Formula	Case	Method	Remark	Local s spin magnetization inside the PAW sphere [electrons]	np↑ − np↓ within the atomic PAW sphere [electrons]	on-site d spin population (PAW sphere) [electrons]
low-density a-InGaZnO₄ (ρ = 5.53 g/cm³)	In atom (neighbours O at 2.06, 2.07, 2.10, 2.16 and 2.21 Å; nearest metal Ga at 2.99 Å; 2.66 Å from the defect) at an O vacancy (charge +1; the missing O was bonded to 2 In, 1 Ga and 1 Zn; nearest metals Zn at 1.7 Å, Ga at 1.9 Å, In at 2.3 Å, In at 2.7 Å and Zn at 3.8 Å)	HSE06 on r2SCAN geometries	a learned potential made the glass; this form is never the stable one in HSE06	-0.001	-0.001	0.004